{"compound": "tetragonal (P42/nmc) ZrO₂:Y with Y at a cation-site fraction of 12.5% and compensating V_O at an O-site fraction of 3.12%", "system": "coherent with the (001) plane of the polar phase at 0% biaxial strain, in its own most stable orientation, one SQS supercell (Zr₂₈Y₄O₆₂)", "method": "r2SCAN meta-GGA", "remark": "not checked against measurements; the tetragonal cell is distorted, and is tetragonal only on average", "orientationally averaged ε∞": 4.87}